{"formula": "melt-quenched amorphous InGaZnO4 (quench rate 270 K/ps)", "case": "O atom (bonded to 2 Ga and 1 Zn; 3.79 Å from the defect) at interstitial H (charge -1; as H on metal; nearest metals Zn at 1.7 Å, In at 1.8 Å, Ga at 3.0 Å, Zn at 3.0 Å and Ga at 3.5 Å)", "xc": "DFT-r2SCAN", "remark": "such values missed their lab check; a learned potential made the glass; usually not the lowest form at this charge", "¹⁷O quadrupole coupling constant (C_Q) [MHz]": -2.59, "asymmetry parameter of the nuclear quadrupole interaction": 0.86}
{"formula": "reaction RuCp2(g) + CH3OH(g) → Ru(s) + 2 CpH(g) + HCHO(g)", "xc": "ωB97M-V with measured sublimation enthalpies", "remark": "this method missed its lab check", "298 K reaction enthalpy [eV]": 1.12}
{"formula": "OH-terminated α-cristobalite SiO2(101) bearing 4.9 single Si–OH groups per square nanometer", "case": "Hf atom (in HHfI2O; bonded to O and 2 I, and to 2 O of the surface) of the adsorbed product of the step O-HfI3* + H2O → O-HfI2(OH)* + HI (earlier: HfI4 binds at O-H and loses I as HI), at a coverage of 0.61/nm²", "xc": "PBEsol ΔSCF on r²SCAN+rVV10 geometries", "remark": "its lab check passed, but had no case like this; its calibration, in a metal, may not carry over; the product may have lower forms; less sure for a transition metal in a compound", "BE(Hf 4f7/2) relative to E_vac of the surface prior to adsorption (single-line experimental calibration) [eV]": 22.55}
{"formula": "bare Mo(110)", "case": "ordered monolayer of the phosphonic acid C11H25O3P (R-PO(OH)2 → RPO3H* + ½ H2, R = undecyl), 4.77 molecules per nm², 1 per cell", "xc": "BEEF-vdW on rev-vdW-DF2 geometries", "remark": "this kind of calculation missed its lab check; such changes were mostly too negative", "change in work function after coating (Δφ) [eV]": -2.51}
{"formula": "rearranged form of bare monoclinic HfO2(001), after replacing 8.5 O per nm² by S", "case": "reaction O(surface) + H2S(g) → S(surface) + H2O(g), in-plane supercell area: 1.05 nm2", "xc": "r²SCAN+rVV10", "remark": "not checked against measurements; a rebuilt layer, which a real surface needn't reach", "coverage-averaged reaction energy, 0 → this coverage [eV]": 0.22, "average ΔE of reaction over the coverage range from 5.7 per nm² to the present coverage [eV]": 0.81}
{"formula": "amorphous Si3N4 with 4.3 NH2 and 4.3 NH per nm²", "case": "dicarbonyl(cyclopentadienyl)(ethyl)ruthenium adsorbed on a full inhibitor layer of acetic acid (bound by AcOH + NH2* → C2H3O2* + NH3; 4.3 per nm²), 1.16 nm² cell", "xc": "optB88-vdW//r²SCAN+rVV10", "remark": "not checked against measurements; one patch of a glass that a learned potential made; the slab has a lower form", "energy of molecular adsorption, with negative values meaning bound [eV]": -1.03}
{"formula": "aqueous [Cu(NH2OH)(H2O)3]⁺", "case": "roughly seesaw, singlet, ligand bound by 1 amine N, protonated at O on N; ligand, in any protonation state: hydroxylamine", "xc": "ωB97M-V/SMD//B3LYP-D4 with no outer waters", "orbital energy of the HOMO [eV]": -8.624, "LUMO energy level (E_LUMO, potentially a diffuse state) [eV]": 0.515, "implicit solvation energy [kJ/mol]": -278.6, "dipole moment about the center of mass [D]": 4.21}
{"formula": "reaction Ir(EtCp)(cod)(g) + 81/2 H2O2(g) → Ir(s) + 15 CO2(g) + 51 H2O(g)", "case": "cod: 1,5-cyclooctadiene", "xc": "CCSD(T) with measured sublimation enthalpies", "298 K reaction enthalpy [eV]": -133.83}
{"formula": "initially bare Si(100), with buckled dimers (p(2×2)), after adsorbing 6.8 Br per nm²", "case": "removal of one surface atom as SiBr(g), 1.18 nm² cell", "xc": "rev-vdW-DF2//r²SCAN+rVV10", "remark": "not checked against measurements; an upper bound", "ΔE_removal at the most favorable site found, with any ligands drawn from the surface [eV]": 5.69}
{"formula": "corundum (alumina)", "case": "Ta_Al defect", "xc": "DFT-r2SCAN", "remark": "the spin is unsure", "Ta local moment for q = 0 (PAW sphere) [Bohr magnetons]": 1.42, "Ta local moment for q = -1 (PAW sphere) [Bohr magnetons]": 1.99, "Ta local moment for q = -2 (PAW sphere) [Bohr magnetons]": 1.33}
{"formula": "bare InP(110)", "case": "C atom (in C2H6Ga; bonded to 3 H and Ga; one of 2 alike) of reacted GaMe3 (split into C2H6Ga (on P) and CH3 (on In)), coverage 0.68 per nm²", "xc": "r²SCAN ΔSCF on r²SCAN+rVV10 geometries", "remark": "not checked against measurements; other products may be lower", "C 1s CLS (ref.: C bonded to 3 H and Ga in GaMe3 gas) [eV]": -0.71, "initial-state part of the C 1s shift (relative to C bonded to 3 H and Ga in gaseous GaMe3) [eV]": 1.14, "final-state (screening) part of the C 1s shift (relative to C bonded to 3 H and Ga in gaseous GaMe3) [eV]": -1.85}
{"formula": "amorphous 3:1:2 indium-gallium-zinc oxide", "case": "O atom (bonded to 2 In and 1 Zn at 1.91 to 2.07 Å), sample 1, generated by quenching, no defect introduced", "xc": "DFT-r2SCAN", "remark": "such values missed their lab check; a learned potential made the glass", "¹⁷O quadrupole coupling constant (C_Q) [MHz]": 4.45, "asymmetry parameter of the nuclear quadrupole interaction": 0.17}